Computed values

Calculations on AlO₃Y [P3m1] (pressure: 4.5 GPa) with PBEsol yield a hole mass (harmonic mean over directions) of 1.249 m_e. Calculations on CdZnTe2 [P3m1] with rev-vdW-DF2 yield a hole mass (harmonic mean over directions) of 0.142 m_e. Calculations on Ga₂In₃P₅ [I4̄m2] with PBE yield a hole mass (harmonic mean over directions) of 0.140 m_e. With mBJ, we obtain for Al₅As₂PSb₂ [Cm] a hole mass (harmonic mean over directions) of 0.371 m_e.